[HSE06 ΔSCF on r2SCAN+rVV10 geometries] (101)-oriented α-cristobalite SiO2 with a single-silanol surface concentration of 4.9 × 10¹⁴ cm⁻², N atom (in C3H10N, which has no bond to the surface; bonded to 2 H and 2 C; donating 2 H bonds to O) of reacted HNEtMe (turned into C3H10N (with H from the slab, with no bond to the surface)), coverage = 0.61/nm2 (remark: its lab check passed, but had no case like this; other products may be lower): BE(N 1s) relative to E_vac of the surface prior to adsorption (single-line experimental calibration) = 406.94 eV
[r2SCAN ΔSCF on r2SCAN+rVV10 geometries] non-crystalline InGaZnO4 carrying 6.9 OH per nm² of surface, N atom (bonded to 2 C and Sn) of intact adsorbed Sn(NMe2)4, coverage = 0.86/nm2 (remark: not checked against measurements; one small patch, and a learned potential made the glass; the surface is metastable, as it has a lower form; at best metastable, as a reacted form is lower): XPS chemical shift of N 1s relative to nitrogen bonded to 2 C and Sn in gaseous tetrakis(dimethylamino)tin = -0.33 eV, initial-state term of the nitrogen 1s core-level shift (CLS), taking nitrogen bonded to 2 C and Sn in an isolated Sn[N(CH₃)₂]₄ molecule as zero = 0.50 eV, final-state (screening) part of the N 1s shift (relative to N bonded to 2 C and Sn in gaseous Sn(NMe2)4) = -0.83 eV